We ran DFT-PBEsol on randomly distributed substitutional Br on Ir sites in Ir [Fm-3m] (N_defects/N_sites = 5.8/100) and found that its closest Br···Br contact is 2.87 angstrom, its shortest Br–Ir distance is 2.42 angstrom and its closest Ir···Ir contact is 2.59 angstrom.